Computed values

When Al7 Ge1 Sc3 Zn1 (Pmmm) is calculated with phonons alone in PBEsol, at 300 K, the mean free path of electrons at 300 K is 14.0 nm.

When Ag5 Ca1 (P6/mmm) is calculated with phonons alone in r²SCAN, at 300 K, the mean free path of electrons at 300 K is 16.0 nm.

We ran phonons alone in PBEsol, at 300 K on Mo1 Pt2 (Immm) and found that its mean free path of electrons at 300 K is 7.2 nm.

When As1 Ge1 Te3 (P21/m) is calculated with phonons alone in PBEsol, at 300 K, the mean free path of electrons at 300 K is 3.7 nm.

We ran phonons alone in PBEsol, at 300 K on Bi3 Sb6 Sn1 (R3m) and found that its mean free path of electrons at 300 K is 8.9 nm.

We ran phonons alone in PBEsol, at 300 K on Cl1 Cs2 (P-3m1) and found that its mean free path of electrons at 300 K is 29.2 nm.

When Cu4 Hf1 Si2 (P42/mnm) is calculated with the Boltzmann equation for a metal (on r²SCAN's electron-phonon coupling, with PBEsol's spin-orbit correction), the mean free path of electrons at 300 K is 8.7 nm, the phonon-limited resistivity at 300 K is 20.70 μΩ cm, the resistivity at 300 K of a square wire 8 nm wide in r2SCAN, with any correction for spin-orbit coupling is 34.1 μΩ cm, the Drude lifetime of the electrons at 300 K in r2SCAN, with any correction for spin-orbit coupling is 13.4 fs, the ratio of the highest to the lowest resistivity by direction in r2SCAN, with any correction for spin-orbit coupling is 1.14 and the phonon-limited resistivity at 300 K along the best direction in r2SCAN, with any correction for spin-orbit coupling is 19.05 μΩ cm.

When B4 Mg1 N2 Sc2 Ti1 (R-3m) is calculated with phonons alone in PBEsol, at 300 K, the mean free path of electrons at 300 K is 32.5 nm.

We ran phonons alone in PBEsol, at 300 K on Au3 N1 V2 (P-3m1) and found that its mean free path of electrons at 300 K is 8.9 nm.

When B4 Co1 Mg1 (Cmmm) is calculated with phonons alone in PBEsol, at 300 K, the mean free path of electrons at 300 K is 17.1 nm.

When Ag9 C3 Ti4 (R-3m) is calculated with phonons alone in PBEsol, at 300 K, the mean free path of electrons at 300 K is 20.3 nm.

We ran phonons alone in PBEsol, at 300 K on Al1 C3 Ti4 (P63/mmc) and found that its mean free path of electrons at 300 K is 14.5 nm.

We ran phonons alone in r²SCAN, at 300 K on Ta3NbV6Ge2 (P3m1) and found that its mean free path of electrons at 300 K is 1.4 nm.

When Ga8 Mg2 Ni9 (R-3m) is calculated with phonons alone in PBEsol, at 300 K, the mean free path of electrons at 300 K is 14.8 nm.

When Mo2RuAl4B2 (Cmmm) is calculated with phonons alone in PBEsol, at 300 K, the mean free path of electrons at 300 K is 9.6 nm.